Calculated properties

PtNi4Ti (No. 216) / r²SCAN+SOC / D(E) averaged from about 0.2 eV below to about 0.2 eV above E_F 0.920 states/eV per atom
Ti4O (No. 221) / TASK / D(E) averaged from about 0.2 eV below to about 0.2 eV above E_F 0.649 states/eV per atom
HgPdTi4 (No. 123), on the lattice of Zr4PdHg / DFT-PBEsol / D(E) averaged from about 0.2 eV below to about 0.2 eV above E_F 1.052 states/eV per atom
SrAu5 (P6/mmm) / HSE12 (remark: doubtful) / D(E) averaged from about 0.2 eV below to about 0.2 eV above E_F 0.273 states/eV per atom
Ga2YLa (No. 123) / LDA (VWN) / D(E) averaged from about 0.2 eV below to about 0.2 eV above E_F 0.582 states/eV per atom / avg. Fermi velocity v_F 3.928 10⁵ m/s
In3Cu3Pd2 (No. 189) / DFT (LDA) / D(E) averaged from about 0.2 eV below to about 0.2 eV above E_F 0.225 states/eV per atom
Al3Nb2 (No. 43) / SOGGA / D(E) averaged from about 0.2 eV below to about 0.2 eV above E_F 0.591 states/eV per atom
Mo2VHf2 (No. 166), +1.2% uniaxial strain along [11-20] / DFT-PBEsol / D(E) averaged from about 0.2 eV below to about 0.2 eV above E_F 1.106 states/eV per atom / energy relative to the unstrained structure 0.934 meV/atom / longitudinal stress in uniaxial tension (+) or compression (−) 1.444 GPa
GaPdLa (No. 12) / DFT-HSE06 / D(E) averaged from about 0.2 eV below to about 0.2 eV above E_F 0.509 states/eV per atom
GaZn2SrGe (No. 44) / DFT-r2SCAN / D(E) averaged from about 0.2 eV below to about 0.2 eV above E_F 0.200 states/eV per atom / free-carrier plasma energy averaged over all directions 4.452 eV / ⟨ρλ⟩ (orientational average) 22.94 10⁻¹⁶ Ω m²
1T-tantalum(IV) selenide, +2% uniaxial strain along [1-100], other dimensions held / r²SCAN+D3(BJ) / D(E) averaged from about 0.2 eV below to about 0.2 eV above E_F 0.548 states/eV per atom / avg. Fermi velocity v_F 5.014 10⁵ m/s / energy relative to the unstrained structure 3.934 meV/atom / longitudinal stress in uniaxial tension (+) or compression (−) 2.661 GPa
Ba4MgZn (P4/mmm) / HISS / D(E) averaged from about 0.2 eV below to about 0.2 eV above E_F 0.946 states/eV per atom / polycrystalline shear modulus in the Voigt-Reuss-Hill approximation 9.54 GPa / Hill Young's modulus E_H 23.04 GPa / c11 29.46 GPa / c12 4.40 GPa / c13 7.39 GPa
PtNiCa2N (No. 123) / mBEEF / D(E) averaged from about 0.2 eV below to about 0.2 eV above E_F 0.386 states/eV per atom
ZnFe2MnN (No. 123) / DFT-r2SCAN / D(E) averaged from about 0.2 eV below to about 0.2 eV above E_F 0.463 states/eV per atom / spin polarization ratio near the Fermi energy -66.65 % / maximum atom-resolved spin moment 3.222 Bohr magnetons
SnCSi (No. 44), +2.4% biaxial strain in the (001) plane / LDA+SOC / D(E) averaged from about 0.2 eV below to about 0.2 eV above E_F 0.176 states/eV per atom
SrAuZn (Imma), on the lattice of SrRhZn / DFT-PBEsol / D(E) averaged from about 0.2 eV below to about 0.2 eV above E_F 0.553 states/eV per atom / free-carrier plasma energy averaged over all directions 5.693 eV / ⟨ρλ⟩ (orientational average) 10.14 10⁻¹⁶ Ω m²